crystal & space group & system & method & elastic Debye temperature θ$_D$ [K] \\
\hline
Au$_2$TaSe & R$\bar{3}$m & - & DFT (PBEsol) & 170.6 \\
In$_2$Al$_3$P$_4$Sb & Imm2 & fixed In$_2$Al$_3$As$_4$Sb cell & r2SCAN meta-GGA & 363.0 \\
SrZn$_2$YTe$_4$ & P2/m & - & DFT (PBEsol) & 181.8 \\
CdHfNbC & P2/m & - & r2SCAN meta-GGA & 353.5 \\